Pt5Ag (P4/mmm), +1.6% biaxial strain in the (100) plane, other dimensions held; HSE06 hybrid DFT; calculated VBM–CBM gap 0.0 eV